First-principles data

Calculations on the reaction RuO4 → RuO4* (between the inhibitors) at a full inhibitor layer of butanoic acid (bound by nPrCOOH → C4H7O2* + ½ H2; 6.3 per nm²), less one molecule per cell, on bare ruthenium(0001) (cell footprint 1.57 nm², gas pressure set to 10 Pa) with transition-state theory on optB88-vdW//r2SCAN+rVV10 (remark: not checked against measurements; from a constrained structure, not a true saddle; the adsorbed precursor is ionized, so this holds only at about one per cell; the inhibitors move aside, over an unknown barrier; the top may be a constrained point on the way into the layer; with estimated vibrations) yield a log10 of the rate constant of the reaction from the adsorbed state in s⁻¹ (250 °C) of 4.0.

Calculations on bis(ethylcyclopentadienyl)ruthenium adsorbed on surface-hydroxylated (-111)-oriented monoclinic HfO₂ carrying 2.3 terminally bound and 2.3 bridged OH per nm² (cell footprint 1.31 nm², gas pressure set to 10 Pa) with transition-state theory on rev-vdW-DF2//r2SCAN+rVV10 (remark: not checked against measurements) yield a log10 of the equilibrium fractional coverage by the intact molecule, ignoring reactions (250 °C) of -6.3.

Calculations on the reaction MoCl5 → MoCl4* + Cl* at a full inhibitor layer of methanesulfonic acid (bound by MeSO3H → CH3SO3* + ½ H2; 5.6 per nm²), less one molecule per cell, on bare TiN(100) (1.78 nm² cell, gas at 10 Pa) with transition-state theory on optB88-vdW//r2SCAN+rVV10 (remark: not checked against measurements; each molecule is taken to wait as the bound ion; from a constrained structure, not a true saddle; the adsorbed precursor is ionized, so this holds only at about one per cell; with estimated vibrations) yield a Arrhenius activation energy of the reaction from the adsorbed state (400 °C) of 0.47 eV, a log10 of the rate constant of the reaction from the adsorbed state in s⁻¹ (400 °C) of 7.3 and a log10 of the forward rate per site in s⁻¹, ignoring the reverse reaction (400 °C) of 3.8.

Calculations on the reaction C4H11O2Si* + H2O → C4H12O3Si + H* at a full inhibitor layer of butyltrihydroxysilane (bound by Si(nBu)(OH)3 + H* → SiC4H11O2* + H2O; 2.8 per nm²) on OH-terminated amorphous SiO₂ (4.1 OH nm⁻²) (in-plane cell area 1.45 nm²) with rev-vdW-DF2//r2SCAN+rVV10 (remark: r2SCAN+rVV10 missed its lab check on layers' densities and losses; one patch of a glass that a learned potential made; the slab has a lower form) yield an activation barrier (from the adsorbed state) of 1.60 eV, a transition-state energy (relative to the separated reactants) of 0.84 eV, a reaction energy (from the separated reactants to the adsorbed products) of -0.12 eV, a reaction energy (from the separated reactants to the separated products) of 1.08 eV and a desorption energy of the gaseous product of 1.20 eV.

Calculations on the reaction [C4H9S]* + HfCl4 → Cl* + [C4H9S]HfCl3 at a full inhibitor layer of butanethiol (bound by BuSH → C4H9S* + ½ H2; 5.3 per nm²) on O-precovered W(110) (θ = 0.5 ML, threefold hollows, 2×1 structure) (cell footprint 1.70 nm², gas pressure set to 10 Pa) with transition-state theory on r2SCAN+rVV10 (remark: not checked against measurements; from a constrained structure, not a true saddle; the final products' energy is unknown; with estimated vibrations) yield a log10 of the net rate per site in s⁻¹, ignoring competing reactions (150 °C) of -48.9, a log10 of the net rate per site in s⁻¹, ignoring competing reactions (250 °C) of -39.6 and a log10 of the net rate per site in s⁻¹, ignoring competing reactions (350 °C) of -33.3.

Calculations on the reaction SiH3(NSi2H6) → SiH3* + NSi2H6* at a full inhibitor layer of aniline (bound by aniline → C6H6N* + ½ H2; 5.4 per nm²) on bare copper(111) (cell footprint 1.48 nm², gas pressure set to 10 Pa) with transition-state theory on r2SCAN+rVV10 (remark: not checked against measurements; from a constrained structure, not a true saddle; the top may be a constrained point on the way into the layer; with estimated vibrations) yield a log10 of the prefactor of the reaction from the adsorbed state in s⁻¹ (250 °C) of 12.1 and a log10 of the rate constant of the reaction from the adsorbed state in s⁻¹ (250 °C) of -33.4.